Within r²SCAN, the yttrium palladium phosphide YPd5P (space group #123) (remark: metallic, and in good metals electrons carry most of the heat) is found to have a Pugh ratio (K/G) of 3.30, a vl of 4.76 km s⁻¹, a shear sound velocity of 2.21 km s⁻¹, a Debye sound velocity vD of 2.49 km s⁻¹, a ΘD of 293 K and a κ_min of 0.80 W m⁻¹ K⁻¹.

intermetallic ScMgIr2 (space group #123) was studied in r²SCAN, where its resistivity × MFP, worst axis equals 10.2 ×10⁻¹⁶ Ω m².

Within r²SCAN, the iron cobalt silicide Fe2CoSi (space group #71) is found to have a logarithmic derivative of the magnetic moment with respect to volume of 0.72 and a bulk modulus (K) of 196 GPa.

intermetallic CaPd2Bi (space group #225) was studied in r²SCAN, where its reflectivity for light of wavelength 450 nm equals 52 %, its reflectivity for light of wavelength 550 nm equals 61 %, its reflectivity for light of wavelength 633 nm equals 51 % and its reflectivity for light of wavelength 650 nm equals 47 %.